First-principles data

HSE predicts that a (0001)-oriented surface of PtCu3 (P63/mmc) (8.4 Å thin film) has a theoretical VBM–CBM gap of 0.00 eV. In experiments on bulk PtCu3 (disordered fcc (A1), Fm-3m), the band gap is 0 eV (metallic, no gap). GGA-PBEsol gives the Bi_S defect in Pb7S2Se5 (C2/m) (1 out of 6) a substitution energy of 2.21 eV. r2SCAN+SOC gives a (100)-oriented surface of Ti5Pd (Cmmm) (6.6 Å thin film) a density of electronic states g(E) within roughly 0.2 eV on either side of the Fermi level of 1.619 states/eV per atom. HSE gives a (100)-oriented surface of α-LiNbWO6 (4.7 Å thin film) an IP of 8.91 eV. HSE06+D3 predicts that a sheet of ordered SnS1.5Se0.5 (P-1) (2-layer stack) (remark: doubtful) has a hole effective mass (harmonic mean over directions) of 0.465 m0. r²SCAN gives a (100)-oriented surface of Fe3Ni4Ga (I4/mmm) (5.3 Å thin film) a density of electronic states g(E) within roughly 0.2 eV on either side of the Fermi level of 0.747 states/eV per atom, a spin polarisation of the electronic states near the Fermi level of -60.82 % and a largest atomic spin magnetic moment of 3.245 μ_B. r2SCAN+D3(BJ)-ATM+SOC gives a (11-20)-oriented surface of TaVB4 (P6/mmm) (7.6 Å thin film) a surface energy of 3.07 J/m^2. r²SCAN predicts that the neutral V_Hg defect in HgMnF6 (R-3) (32 atoms per supercell) has an average outward displacement of the defect's nearest neighbors of 0.047 Å and a greatest distance moved by any host atom of 0.088 Å. GGA-PBEsol predicts that Fe7Ni2 (P-3m1) has a softest optical mode frequency at q = 0 (negative if unstable) of 131.8 cm-1. BEEF-vdW predicts that the neutral Ge_Au defect (next to 11 Au and 1 Ge) in Au8Ge (I4/mmm) (27 atoms per supercell) has a density of electronic states g(E) within roughly 0.4 eV on either side of the Fermi level of 0.328 states/eV per atom. GGA-PBEsol gives Pd2Ni (I4/mmm) a c12 of 127.4 GPa, a c13 of 183.5 GPa, a c33 of 251.9 GPa, a c44 of 115.5 GPa, a largest atomic spin magnetic moment of 0.909 μ_B and a Poisson's ratio (Voigt–Reuss–Hill average) of 0.337. r2SCAN+SOC predicts that the Sn_As defect in Ba2As (Pnma) (1 out of 8) has a density of electronic states g(E) within roughly 0.4 eV on either side of the Fermi level of 0.700 states/eV per atom. r2SCAN+rVV10 predicts that the Sb_Te defect (site 6 of 7) in Mo3VSeTe7 (P3m1) (1 out of 21) has a total spin magnetic moment of the cell of 3.908 μ_B and a largest atomic spin magnetic moment of 1.491 μ_B. r²SCAN predicts that the neutral V_Nb defect (site 2 of 4) in ordered NbAs0.5P0.5 (C2) (36 atoms per supercell) has an average outward displacement of the defect's nearest neighbors of -0.004 Å and a greatest distance moved by any host atom of 0.097 Å. r²SCAN predicts that Al2MoO6 (P42/mnm) has an average volume per atom of 9.6 Å³ per atom. r²SCAN predicts that the neutral V_H defect in TbC3O6H3 (R3m) (26-atom supercell, elemental reference states) (remark: doubtful: it includes the strain energy of another functional's geometry) has an E_form of 1.55 eV.